DFT results

| Crystal | Space group | Theory | Remark | Result |
|---|---|---|---|---|
| Ir5Ni | P4/mmm, #123 | PBEsol | without LO-TO splitting | highest phonon wavenumber at q = 0 (without LO–TO splitting) 254 cm-1 |
| Hf5ZrO3 | P31m, #157 | vdW-DF2 | - | V/N 16.5 Å3/atom |